Relaxed structures from a DFT study of Si on C's site at the C core of the basal 90° Shockley partial in SiC (P63mc)

They can include metastable forms and reference structures, such as a clean host or a free molecule. Learned potentials proposed many of the starting structures, and made any amorphous part.

The defect in the dipole's cell (C447Si449, charge +2), relaxed in r2SCAN:
896
Lattice="19.5304 -20.1947 -1.4829 17.7455 20.1947 1.5496 0 0 12.3107" pbc="T T T"
C 6.987 -2.994 -0.062
Si 5.308 -2.26 -0.081
C 19.098 -17.97 -0.03
Si 20.896 -17.343 -0.027
C 20.982 -15.45 -0.006
C 15.689 -15.424 -0.013
Si 17.463 -14.8 -0.006
Si 22.773 -14.824 0.002
C 17.5 -12.908 0.014
C 22.814 -12.92 0.025
Si 15.738 -12.276 0.014
Si 21.041 -12.285 0.023
Si 26.387 -12.309 0.048
C 10.429 -10.419 0.022
C 15.738 -10.398 0.032
C 21.052 -10.39 0.04
Si 13.965 -9.783 0.032
Si 19.273 -9.76 0.04
Si 24.618 -9.747 0.05
C 8.647 -7.957 0.005
C 13.944 -7.905 0.049
Si 10.421 -7.368 0.036
C 31.808 -5.314 0.028
Si 6.923 -4.866 -0.024
Si 28.177 -4.584 0.036
C 33.727 -2.809 -0.005
C 28.167 -2.608 0.001
Si 31.96 -2.154 -0.02
C 26.398 -10.394 0.053
C 19.251 -7.863 0.058
C 24.615 -7.83 0.064
C 29.972 -7.823 0.051
Si 15.699 -7.261 0.057
Si 21.023 -7.231 0.064
Si 26.398 -7.18 0.066
C 10.413 -5.519 0.06
C 15.646 -5.375 0.08
C 20.97 -5.338 0.084
C 26.382 -5.258 0.079
Si 12.138 -4.827 0.078
Si 17.395 -4.729 0.086
Si 22.739 -4.695 0.092
C 12.076 -2.934 0.12
C 17.279 -2.835 0.108
C 22.626 -2.799 0.121
Si 10.312 -2.412 0.147
Si 15.485 -2.222 0.116
Si 20.798 -2.189 0.115
Si 26.233 -2.088 0.13
C 15.265 -0.334 0.144
C 20.588 -0.304 0.133
Si 18.779 0.325 0.123
Si 13.449 0.285 0.2
Si 24.051 0.375 0.189
C 25.864 -0.222 0.3
C 9.874 -0.575 0.5
C 8.307 -0.556 1.114
C 29.598 -0.198 1.304
C 2.903 -0.318 1.432
Si 4.717 0.297 1.4
Si 31.408 0.394 1.431
C 4.926 2.187 1.446
Si 18.242 -17.33 1.511
C 23.653 -15.468 1.539
C 18.327 -15.44 1.53
Si 14.835 -14.775 1.529
Si 20.109 -14.809 1.536
C 14.858 -12.895 1.55
Si 7.765 -7.358 1.539
C 7.777 -5.501 1.523
C 4.421 -2.88 1.463
C 30.991 -2.758 1.531
Si 7.881 -2.399 1.452
Si 2.697 -2.215 1.463
Si 34.661 -2.186 1.528
Si 29.201 -2.064 1.502
C 34.866 -0.291 1.494
Si 36.673 0.335 1.507
C 31.583 2.277 1.501
Si 6.763 2.781 1.457
Si 33.361 2.886 1.514
Si 28.169 3.024 1.527
C 6.815 4.684 1.503
C 28.181 4.867 1.541
Si 29.95 5.452 1.539
C 12.207 9.782 1.55
Si 10.43 10.441 1.543
C 15.798 12.313 1.531
C 21.096 12.281 1.535
Si 17.582 12.932 1.529
Si 22.866 12.881 1.537
Si 12.24 12.976 1.528
C 17.639 14.826 1.508
C 22.899 14.758 1.516
Si 14.095 15.485 1.504
Si 19.428 15.45 1.505
C 19.545 17.349 1.476
Si 17.801 17.995 1.475
C 20.151 -12.912 1.557
C 25.487 -12.942 1.581
Si 13.093 -12.273 1.55
Si 18.384 -12.282 1.557
Si 23.71 -12.292 1.57
C 13.089 -10.409 1.566
C 18.389 -10.394 1.574
C 23.725 -10.388 1.584
Si 11.315 -9.812 1.564
Si 16.615 -9.765 1.574
Si 21.942 -9.754 1.583
Si 27.29 -9.745 1.595
C 11.304 -7.951 1.574
C 16.59 -7.875 1.592
C 21.928 -7.85 1.6
C 27.295 -7.818 1.601
Si 13.056 -7.303 1.588
Si 18.354 -7.243 1.599
Si 23.706 -7.211 1.606
Si 29.078 -7.173 1.589
C 13.02 -5.426 1.612
C 18.297 -5.355 1.62
C 23.666 -5.31 1.625
C 29.09 -5.237 1.576
Si 9.539 -4.926 1.597
Si 14.754 -4.755 1.622
Si 20.056 -4.715 1.627
Si 25.445 -4.65 1.629
Si 30.92 -4.662 1.564
Si 18.131 -2.202 1.649
C 15.946 2.204 1.643
C 21.256 2.229 1.642
C 26.436 2.387 1.637
Si 12.309 2.779 1.644
Si 17.71 2.841 1.635
Si 22.99 2.88 1.642
C 12.239 4.678 1.6
C 17.62 4.728 1.608
C 22.925 4.76 1.608
Si 8.621 5.301 1.566
Si 14.026 5.339 1.6
Si 19.384 5.368 1.605
Si 24.665 5.431 1.594
C 8.635 7.227 1.556
C 13.994 7.244 1.576
C 19.342 7.259 1.582
C 24.645 7.299 1.576
C 29.955 7.318 1.558
Si 12.206 7.871 1.569
Si 17.561 7.883 1.577
Si 22.87 7.893 1.578
Si 28.181 7.92 1.562
C 17.551 9.773 1.557
C 22.856 9.764 1.562
Si 15.777 10.411 1.551
Si 21.087 10.395 1.556
Si 26.397 10.375 1.565
C 9.553 -3.092 1.658
C 14.652 -2.859 1.652
C 19.939 -2.82 1.65
C 25.356 -2.747 1.665
Si 12.869 -2.264 1.671
Si 23.492 -2.162 1.665
C 17.93 -0.316 1.662
C 23.235 -0.281 1.715
Si 16.118 0.312 1.675
Si 21.427 0.34 1.675
C 10.51 2.091 1.653
C 12.579 -0.375 1.755
Si 10.707 0.195 1.927
Si 26.615 0.548 1.874
Si 7.476 0.213 2.774
Si 28.842 0.555 2.816
C 5.61 -0.36 2.894
C 19.096 -17.969 3.048
Si 20.895 -17.341 3.05
Si 6.93 -4.859 3.047
C 7.005 -2.981 3.001
Si 5.323 -2.257 2.985
C 32.22 -0.264 2.982
Si 2.056 0.323 2.975
Si 34.028 0.353 3.027
C 7.682 2.108 2.979
C 2.233 2.214 2.992
C 29.009 2.394 3.044
Si 4.047 2.832 2.99
Si 30.77 2.949 3.047
Si 5.925 5.339 3.042
C 14.971 14.844 3.047
C 20.282 14.806 3.049
Si 22.06 15.417 3.047
Si 16.773 15.466 3.043
C 16.886 17.365 3.019
C 15.688 -15.424 3.065
C 20.981 -15.449 3.072
Si 17.463 -14.799 3.071
Si 22.772 -14.822 3.08
C 17.5 -12.908 3.092
C 22.813 -12.919 3.103
Si 15.738 -12.276 3.092
Si 21.041 -12.284 3.101
Si 26.387 -12.308 3.125
C 10.429 -10.421 3.098
C 15.738 -10.397 3.109
C 21.052 -10.39 3.118
C 26.398 -10.393 3.13
Si 13.965 -9.782 3.108
Si 19.273 -9.76 3.118
Si 24.618 -9.747 3.127
C 8.648 -7.957 3.082
C 13.944 -7.903 3.123
C 19.251 -7.863 3.135
C 24.615 -7.83 3.142
C 29.972 -7.823 3.129
Si 10.421 -7.365 3.111
Si 15.699 -7.261 3.133
Si 21.023 -7.231 3.142
Si 26.398 -7.18 3.143
C 10.413 -5.513 3.132
C 31.808 -5.314 3.105
Si 28.177 -4.584 3.113
C 33.727 -2.809 3.073
C 28.167 -2.607 3.079
Si 31.96 -2.154 3.057
C 34.2 2.24 3.051
Si 9.542 2.705 3.14
C 9.527 4.634 3.118
C 14.94 4.714 3.144
C 20.281 4.738 3.148
C 25.549 4.83 3.134
C 30.813 4.816 3.073
Si 11.322 5.306 3.13
Si 16.715 5.358 3.141
Si 22.033 5.383 3.143
Si 27.303 5.467 3.09
C 11.311 7.226 3.109
C 16.674 7.255 3.119
C 21.998 7.267 3.12
C 27.296 7.324 3.099
Si 9.531 7.874 3.094
Si 14.888 7.878 3.112
Si 20.221 7.885 3.117
Si 25.52 7.911 3.111
C 9.537 9.793 3.083
C 14.883 9.776 3.092
C 20.207 9.767 3.098
C 25.511 9.77 3.105
Si 13.106 10.421 3.086
Si 18.438 10.405 3.092
Si 23.737 10.383 3.098
C 13.125 12.332 3.07
C 18.454 12.3 3.071
C 23.737 12.256 3.08
Si 14.918 12.947 3.066
Si 20.23 12.917 3.07
C 15.647 -5.375 3.156
C 20.97 -5.339 3.162
C 26.382 -5.257 3.157
Si 12.14 -4.824 3.154
Si 17.396 -4.729 3.163
Si 22.739 -4.695 3.17
C 12.084 -2.935 3.2
C 17.282 -2.835 3.185
C 22.626 -2.799 3.199
Si 10.319 -2.417 3.225
Si 15.488 -2.22 3.192
Si 20.799 -2.189 3.192
Si 26.232 -2.087 3.208
C 15.265 -0.332 3.22
C 20.59 -0.304 3.209
Si 18.783 0.325 3.198
C 13.253 2.174 3.19
C 18.614 2.216 3.177
C 23.872 2.26 3.187
Si 15.029 2.824 3.176
Si 20.364 2.854 3.175
Si 25.572 2.973 3.173
Si 13.441 0.283 3.264
Si 24.051 0.375 3.267
C 25.862 -0.223 3.378
C 9.89 -0.582 3.537
C 8.311 -0.563 4.196
C 29.599 -0.198 4.382
C 4.43 -2.876 4.534
Si 7.888 -2.4 4.524
Si 2.704 -2.215 4.536
C 2.926 -0.318 4.501
Si 4.756 0.294 4.461
Si 31.408 0.394 4.509
C 4.936 2.185 4.519
Si 6.775 2.771 4.528
C 17.991 19.892 4.531
Si 18.242 -17.33 4.589
C 23.655 -15.468 4.614
C 18.326 -15.44 4.608
Si 14.835 -14.775 4.607
Si 20.109 -14.809 4.614
C 14.858 -12.895 4.627
C 20.151 -12.912 4.635
Si 13.094 -12.274 4.627
Si 18.384 -12.282 4.634
Si 23.711 -12.292 4.647
C 13.09 -10.411 4.642
Si 11.316 -9.816 4.638
C 11.307 -7.957 4.645
Si 7.765 -7.359 4.615
C 7.778 -5.501 4.598
Si 30.92 -4.662 4.641
C 30.991 -2.758 4.609
Si 34.66 -2.186 4.606
Si 29.201 -2.063 4.58
C 34.864 -0.291 4.571
Si 36.67 0.336 4.584
C 31.583 2.276 4.578
Si 33.361 2.886 4.592
Si 28.169 3.024 4.604
C 6.82 4.679 4.578
C 28.181 4.867 4.619
Si 8.624 5.303 4.635
Si 29.95 5.452 4.617
C 8.635 7.229 4.631
C 29.955 7.318 4.636
Si 12.207 7.873 4.644
Si 28.181 7.918 4.639
C 12.207 9.784 4.627
C 17.551 9.774 4.634
C 22.856 9.764 4.64
Si 10.43 10.442 4.621
Si 15.777 10.411 4.627
Si 21.088 10.396 4.633
Si 26.397 10.375 4.642
C 15.797 12.313 4.608
C 21.097 12.283 4.613
Si 17.581 12.932 4.606
Si 22.869 12.883 4.614
Si 12.24 12.976 4.606
C 17.638 14.826 4.586
C 22.904 14.761 4.592
Si 14.094 15.485 4.582
Si 19.427 15.451 4.583
C 19.543 17.349 4.556
Si 17.8 17.995 4.554
C 25.488 -12.942 4.657
C 18.389 -10.394 4.652
C 23.725 -10.388 4.662
Si 16.615 -9.766 4.652
Si 21.942 -9.754 4.661
Si 27.29 -9.745 4.672
C 16.59 -7.876 4.67
C 21.928 -7.85 4.678
C 27.295 -7.818 4.679
Si 13.057 -7.305 4.663
Si 18.354 -7.244 4.677
Si 23.706 -7.211 4.684
Si 29.078 -7.173 4.667
C 13.023 -5.429 4.687
C 18.298 -5.355 4.697
C 23.666 -5.31 4.703
C 29.09 -5.237 4.654
Si 9.542 -4.931 4.671
Si 14.757 -4.755 4.699
Si 20.057 -4.715 4.705
Si 25.445 -4.65 4.707
C 9.557 -3.097 4.731
C 14.657 -2.86 4.729
C 19.941 -2.821 4.727
C 25.356 -2.747 4.743
Si 12.877 -2.264 4.746
Si 18.134 -2.202 4.725
Si 23.491 -2.162 4.743
C 17.937 -0.316 4.737
Si 16.13 0.313 4.744
C 10.517 2.09 4.717
C 15.95 2.206 4.717
C 21.255 2.229 4.72
C 26.435 2.387 4.714
Si 12.315 2.781 4.715
Si 17.712 2.842 4.711
Si 22.99 2.88 4.72
C 12.242 4.68 4.677
C 17.621 4.729 4.685
C 22.925 4.76 4.686
Si 14.028 5.34 4.677
Si 19.385 5.368 4.682
Si 24.665 5.431 4.672
C 13.995 7.246 4.654
C 19.342 7.259 4.659
C 24.645 7.298 4.654
Si 17.562 7.884 4.654
Si 22.87 7.894 4.655
C 12.592 -0.374 4.83
C 23.233 -0.281 4.793
Si 21.426 0.34 4.754
Si 10.719 0.19 4.946
Si 26.615 0.547 4.952
Si 7.504 0.208 5.863
Si 28.841 0.554 5.892
C 5.627 -0.361 5.973
Si 2.058 0.323 6.041
C 19.098 -17.969 6.125
Si 20.896 -17.343 6.126
C 20.982 -15.45 6.149
C 15.688 -15.424 6.143
Si 17.463 -14.8 6.149
Si 6.928 -4.865 6.121
C 7.005 -2.985 6.073
Si 5.327 -2.258 6.06
Si 31.959 -2.154 6.135
C 32.22 -0.264 6.06
Si 34.028 0.353 6.105
C 7.697 2.107 6.061
C 2.235 2.214 6.066
C 34.2 2.24 6.129
C 29.009 2.394 6.122
Si 4.049 2.832 6.061
Si 30.77 2.949 6.124
Si 5.928 5.338 6.116
C 13.125 12.333 6.147
C 18.455 12.301 6.148
Si 14.918 12.946 6.144
Si 20.231 12.917 6.147
C 14.97 14.843 6.124
C 20.284 14.807 6.125
Si 22.064 15.419 6.122
Si 16.772 15.465 6.121
C 16.885 17.364 6.097
Si 22.774 -14.824 6.157
C 17.5 -12.908 6.17
C 22.814 -12.92 6.181
Si 15.738 -12.276 6.169
Si 21.041 -12.285 6.178
Si 26.388 -12.31 6.202
C 10.43 -10.42 6.176
C 15.738 -10.398 6.187
C 21.052 -10.39 6.196
C 26.399 -10.394 6.208
Si 13.966 -9.784 6.185
Si 19.273 -9.76 6.195
Si 24.618 -9.747 6.205
C 8.647 -7.962 6.158
C 13.944 -7.906 6.199
C 19.251 -7.863 6.213
C 24.615 -7.83 6.219
C 29.972 -7.823 6.207
Si 10.425 -7.381 6.181
Si 15.699 -7.262 6.211
Si 21.023 -7.231 6.22
Si 26.398 -7.18 6.221
C 10.421 -5.539 6.195
C 15.648 -5.376 6.233
C 20.97 -5.339 6.24
C 26.382 -5.258 6.235
C 31.808 -5.314 6.183
Si 12.143 -4.834 6.229
Si 17.397 -4.729 6.24
Si 22.739 -4.695 6.248
Si 28.177 -4.584 6.191
C 33.726 -2.809 6.151
C 28.167 -2.607 6.156
Si 9.554 2.732 6.194
C 9.53 4.649 6.187
C 14.945 4.72 6.221
C 20.28 4.738 6.226
C 25.549 4.83 6.212
C 30.813 4.816 6.151
Si 11.327 5.316 6.204
Si 16.719 5.361 6.218
Si 22.033 5.383 6.22
Si 27.303 5.467 6.168
C 11.313 7.232 6.185
C 16.676 7.257 6.196
C 21.998 7.266 6.198
C 27.296 7.324 6.176
Si 9.531 7.873 6.171
Si 14.89 7.882 6.189
Si 20.221 7.885 6.195
Si 25.52 7.91 6.188
C 9.537 9.793 6.161
C 14.883 9.779 6.169
C 20.207 9.768 6.175
C 25.51 9.768 6.181
Si 13.106 10.421 6.163
Si 18.438 10.405 6.169
Si 23.737 10.382 6.176
C 23.738 12.255 6.158
C 12.09 -2.942 6.273
C 17.286 -2.835 6.262
C 22.626 -2.799 6.277
Si 10.328 -2.429 6.291
Si 15.495 -2.22 6.267
Si 20.798 -2.189 6.27
Si 26.232 -2.087 6.285
C 15.288 -0.331 6.288
C 20.588 -0.304 6.289
Si 13.485 0.292 6.316
Si 18.78 0.325 6.278
Si 24.05 0.375 6.345
C 13.267 2.183 6.261
C 18.612 2.216 6.255
C 23.872 2.26 6.265
Si 15.039 2.831 6.25
Si 20.363 2.853 6.253
Si 25.572 2.973 6.251
C 25.861 -0.223 6.455
C 9.916 -0.585 6.599
C 8.346 -0.585 7.306
C 29.599 -0.198 7.459
Si 4.728 0.297 7.518
C 4.428 -2.879 7.607
Si 7.895 -2.426 7.597
Si 2.702 -2.216 7.61
C 2.912 -0.319 7.57
C 34.866 -0.291 7.648
Si 31.408 0.394 7.586
C 4.935 2.185 7.592
Si 6.774 2.779 7.597
C 19.545 17.349 7.63
Si 17.801 17.995 7.629
C 17.993 19.892 7.603
Si 18.243 -17.33 7.666
C 23.656 -15.471 7.692
C 18.327 -15.441 7.685
Si 14.835 -14.775 7.685
Si 20.109 -14.81 7.691
C 14.858 -12.895 7.705
C 20.151 -12.912 7.713
C 25.488 -12.943 7.734
Si 13.094 -12.273 7.705
Si 18.384 -12.282 7.712
Si 23.711 -12.293 7.725
C 13.09 -10.409 7.721
C 18.389 -10.394 7.73
C 23.725 -10.388 7.74
Si 11.315 -9.814 7.719
Si 16.615 -9.766 7.73
Si 21.942 -9.754 7.739
Si 27.29 -9.746 7.75
C 11.303 -7.954 7.728
C 16.589 -7.876 7.748
Si 7.758 -7.372 7.691
Si 13.058 -7.312 7.739
Si 29.078 -7.173 7.745
C 7.766 -5.521 7.673
C 29.09 -5.237 7.732
Si 9.534 -4.986 7.724
Si 30.92 -4.662 7.719
C 30.991 -2.758 7.687
Si 34.661 -2.186 7.683
Si 29.201 -2.063 7.657
Si 36.674 0.335 7.66
C 31.583 2.276 7.656
Si 33.361 2.886 7.67
Si 28.169 3.024 7.681
C 6.822 4.681 7.653
C 28.181 4.867 7.696
Si 8.628 5.298 7.713
Si 24.665 5.431 7.75
Si 29.95 5.452 7.694
C 8.637 7.225 7.71
C 13.999 7.254 7.732
C 19.342 7.259 7.737
C 24.645 7.298 7.731
C 29.955 7.318 7.714
Si 12.209 7.874 7.723
Si 17.562 7.884 7.732
Si 22.869 7.892 7.733
Si 28.181 7.919 7.717
C 12.208 9.784 7.705
C 17.551 9.774 7.712
C 22.855 9.763 7.716
Si 10.43 10.442 7.699
Si 15.777 10.412 7.705
Si 21.087 10.395 7.711
Si 26.397 10.372 7.719
C 15.798 12.313 7.686
C 21.096 12.282 7.69
Si 17.582 12.933 7.684
Si 22.867 12.881 7.691
Si 12.24 12.976 7.684
C 17.639 14.826 7.663
C 22.903 14.76 7.668
Si 14.094 15.485 7.66
Si 19.428 15.451 7.659
C 21.928 -7.85 7.756
C 27.295 -7.818 7.756
Si 18.353 -7.244 7.755
Si 23.706 -7.211 7.761
C 13.027 -5.439 7.76
C 18.297 -5.355 7.776
C 23.666 -5.31 7.781
Si 14.759 -4.757 7.775
Si 20.056 -4.715 7.783
Si 25.445 -4.65 7.784
C 9.542 -3.178 7.751
C 14.661 -2.859 7.803
C 19.939 -2.821 7.806
C 25.356 -2.747 7.821
Si 12.883 -2.268 7.813
Si 18.132 -2.202 7.805
Si 23.491 -2.162 7.821
C 17.931 -0.315 7.819
Si 16.122 0.313 7.828
Si 21.425 0.34 7.832
C 10.554 2.167 7.75
C 15.946 2.206 7.798
C 21.255 2.229 7.798
C 26.435 2.387 7.792
Si 12.343 2.824 7.782
Si 17.71 2.842 7.79
Si 22.99 2.88 7.797
C 12.256 4.706 7.753
C 17.621 4.729 7.763
C 22.925 4.76 7.764
Si 14.038 5.354 7.754
Si 19.384 5.368 7.76
C 12.651 -0.363 7.873
C 23.233 -0.281 7.871
Si 10.879 0.313 7.86
Si 26.614 0.548 8.028
C 5.558 -0.364 9.036
Si 7.371 0.244 8.959
Si 28.841 0.555 8.969
C 7.007 -2.985 9.149
Si 5.317 -2.266 9.134
C 32.22 -0.264 9.138
Si 2.059 0.322 9.12
C 7.679 2.114 9.137
C 2.236 2.213 9.143
Si 4.049 2.829 9.14
C 19.098 -17.97 9.203
Si 20.897 -17.344 9.204
C 20.982 -15.451 9.227
C 15.689 -15.424 9.22
Si 17.463 -14.8 9.227
Si 22.774 -14.825 9.234
C 17.5 -12.908 9.247
Si 15.738 -12.276 9.247
C 8.646 -7.959 9.238
Si 6.931 -4.867 9.199
C 33.727 -2.809 9.228
C 28.167 -2.608 9.234
Si 31.96 -2.154 9.213
Si 34.029 0.353 9.182
C 34.201 2.24 9.207
C 29.009 2.394 9.199
Si 30.77 2.949 9.202
C 30.813 4.816 9.228
Si 5.927 5.338 9.193
Si 27.303 5.467 9.246
Si 9.531 7.873 9.249
C 9.537 9.793 9.238
C 14.884 9.78 9.248
Si 13.106 10.421 9.242
Si 18.438 10.405 9.247
C 23.732 12.249 9.235
C 13.125 12.333 9.225
C 18.455 12.301 9.226
Si 14.918 12.947 9.222
Si 20.231 12.917 9.225
C 14.971 14.844 9.202
C 20.284 14.806 9.202
Si 22.063 15.417 9.198
Si 16.773 15.466 9.198
C 16.886 17.365 9.174
C 22.814 -12.921 9.258
Si 21.041 -12.285 9.256
Si 26.388 -12.311 9.28
C 10.429 -10.42 9.255
C 15.738 -10.398 9.265
C 21.052 -10.39 9.273
C 26.399 -10.395 9.285
Si 13.965 -9.783 9.264
Si 19.273 -9.76 9.273
Si 24.618 -9.748 9.283
C 13.943 -7.905 9.281
C 19.251 -7.863 9.291
C 24.615 -7.831 9.297
C 29.972 -7.823 9.285
Si 10.421 -7.372 9.269
Si 15.698 -7.261 9.29
Si 21.023 -7.231 9.297
Si 26.398 -7.181 9.299
C 10.412 -5.518 9.289
C 15.646 -5.375 9.312
C 20.97 -5.339 9.318
C 26.382 -5.258 9.312
C 31.808 -5.314 9.261
Si 12.158 -4.856 9.305
Si 17.395 -4.728 9.319
Si 22.738 -4.695 9.326
Si 28.177 -4.584 9.269
C 12.111 -2.972 9.341
C 17.28 -2.834 9.342
Si 10.326 -2.618 9.31
Si 15.486 -2.219 9.349
Si 20.798 -2.189 9.348
C 13.25 2.189 9.345
C 18.612 2.216 9.334
C 23.872 2.26 9.343
Si 9.564 2.705 9.279
Si 15.033 2.83 9.333
Si 20.362 2.854 9.331
Si 25.572 2.973 9.328
C 9.534 4.632 9.27
C 14.944 4.719 9.3
C 20.28 4.738 9.304
C 25.549 4.83 9.29
Si 11.329 5.314 9.284
Si 16.718 5.36 9.297
Si 22.033 5.383 9.298
C 11.312 7.23 9.264
C 16.676 7.257 9.274
C 21.998 7.266 9.276
C 27.296 7.324 9.254
Si 14.891 7.883 9.268
Si 20.221 7.885 9.273
Si 25.52 7.91 9.267
C 20.207 9.767 9.253
C 25.51 9.768 9.26
Si 23.734 10.378 9.253
C 22.625 -2.799 9.355
Si 26.232 -2.088 9.363
C 15.264 -0.33 9.378
C 20.587 -0.304 9.367
Si 13.447 0.3 9.415
Si 18.779 0.325 9.357
Si 24.05 0.375 9.422
C 25.862 -0.223 9.532
Si 9.669 -0.523 9.597
C 8.034 -0.549 10.483
C 29.597 -0.198 10.537
Si 4.724 0.294 10.626
Si 18.243 -17.331 10.744
C 4.429 -2.877 10.69
Si 7.842 -2.415 10.704
Si 2.701 -2.217 10.691
Si 29.201 -2.064 10.735
C 2.909 -0.32 10.655
C 34.866 -0.291 10.726
Si 36.674 0.335 10.739
Si 31.408 0.394 10.664
C 4.932 2.183 10.674
C 31.583 2.277 10.734
Si 6.768 2.783 10.689
Si 33.361 2.886 10.747
C 6.819 4.683 10.732
C 17.639 14.826 10.741
C 22.903 14.761 10.746
Si 14.095 15.485 10.737
Si 19.429 15.45 10.736
C 19.546 17.349 10.707
Si 17.801 17.995 10.707
C 17.994 19.892 10.681
C 23.655 -15.469 10.77
C 18.327 -15.441 10.763
Si 14.835 -14.775 10.762
Si 20.109 -14.81 10.769
C 14.858 -12.895 10.783
C 20.151 -12.913 10.79
C 25.488 -12.942 10.812
Si 13.093 -12.273 10.784
Si 18.384 -12.282 10.79
Si 23.711 -12.293 10.803
C 13.089 -10.409 10.799
C 18.389 -10.394 10.808
C 23.725 -10.388 10.817
Si 11.314 -9.813 10.797
Si 16.615 -9.765 10.808
Si 21.942 -9.754 10.816
Si 27.29 -9.746 10.828
C 11.303 -7.952 10.808
C 16.589 -7.875 10.826
C 21.928 -7.85 10.833
C 27.295 -7.818 10.834
Si 7.762 -7.362 10.771
Si 13.057 -7.309 10.824
Si 18.353 -7.243 10.833
Si 23.706 -7.211 10.839
Si 29.078 -7.173 10.822
C 7.769 -5.504 10.756
C 29.09 -5.237 10.809
Si 9.531 -4.944 10.841
Si 30.92 -4.662 10.797
C 30.991 -2.758 10.764
Si 34.661 -2.186 10.761
Si 28.169 3.024 10.759
C 12.247 4.694 10.834
C 17.62 4.729 10.841
C 22.925 4.76 10.841
C 28.181 4.867 10.774
Si 8.626 5.296 10.793
Si 14.032 5.347 10.833
Si 19.384 5.368 10.838
Si 24.665 5.431 10.828
Si 29.95 5.452 10.772
C 8.637 7.224 10.787
C 13.997 7.25 10.809
C 19.342 7.259 10.815
C 24.645 7.298 10.81
C 29.955 7.318 10.791
Si 12.207 7.872 10.802
Si 17.562 7.884 10.81
Si 22.869 7.892 10.811
Si 28.181 7.919 10.795
C 12.207 9.783 10.783
C 17.551 9.774 10.79
C 22.855 9.762 10.796
Si 10.43 10.441 10.777
Si 15.777 10.412 10.784
Si 21.087 10.395 10.789
Si 26.397 10.373 10.798
C 15.798 12.313 10.764
C 21.096 12.282 10.768
Si 17.582 12.933 10.762
Si 22.867 12.881 10.769
Si 12.24 12.976 10.762
C 13.023 -5.435 10.85
C 18.296 -5.355 10.854
C 23.666 -5.31 10.858
Si 14.755 -4.756 10.856
Si 20.056 -4.715 10.861
Si 25.445 -4.65 10.862
C 9.532 -3.105 10.9
C 14.648 -2.858 10.885
C 19.938 -2.82 10.884
C 25.356 -2.747 10.899
Si 12.861 -2.273 10.901
Si 18.13 -2.202 10.883
Si 23.491 -2.162 10.898
C 17.929 -0.315 10.897
C 23.234 -0.281 10.948
Si 16.118 0.313 10.907
Si 21.426 0.34 10.91
C 10.529 2.144 10.908
C 15.945 2.205 10.877
C 21.255 2.229 10.875
C 26.436 2.387 10.869
Si 12.328 2.806 10.879
Si 17.709 2.841 10.868
Si 22.99 2.88 10.875
C 12.586 -0.374 10.984
Si 26.614 0.548 11.105
Si 10.791 0.305 11.313
Si 28.842 0.555 12.048
Si 7.377 0.227 12.057
C 5.555 -0.358 12.161
C 32.22 -0.264 12.215
Si 2.056 0.322 12.205
C 7.665 2.115 12.221
C 2.234 2.213 12.223
Si 4.047 2.83 12.222
Si 34.029 0.353 12.26
C 34.201 2.24 12.284
C 29.009 2.394 12.277
Si 30.77 2.949 12.28
C 30.813 4.817 12.306
Si 5.926 5.34 12.274
Si 27.303 5.467 12.324
C 11.311 7.227 12.342
C 27.296 7.324 12.332
Si 9.53 7.871 12.328
Si 14.888 7.88 12.347
Si 25.52 7.91 12.345
C 9.537 9.792 12.316
C 14.883 9.777 12.326
C 20.207 9.767 12.331
C 25.51 9.769 12.338
Si 13.106 10.421 12.32
Si 18.438 10.405 12.325
Si 23.735 10.381 12.331
C 13.125 12.332 12.303
C 18.455 12.301 12.304
C 23.735 12.254 12.313
Si 14.918 12.947 12.299
Si 20.23 12.917 12.303
C 14.971 14.844 12.28
C 20.284 14.807 12.281
Si 22.063 15.417 12.279
Si 16.773 15.466 12.276
C 16.887 17.365 12.251
C 13.253 2.176 12.427
C 18.612 2.216 12.411
C 23.873 2.26 12.42
Si 9.529 2.722 12.391
Si 15.032 2.826 12.412
Si 20.363 2.854 12.409
Si 25.572 2.973 12.406
C 9.523 4.642 12.356
C 14.941 4.715 12.378
C 20.28 4.738 12.381
C 25.549 4.83 12.367
Si 11.322 5.309 12.366
Si 16.716 5.358 12.375
Si 22.033 5.383 12.376
C 16.674 7.255 12.352
C 21.998 7.266 12.354
Si 20.221 7.884 12.351
C 17.992 19.891 13.761
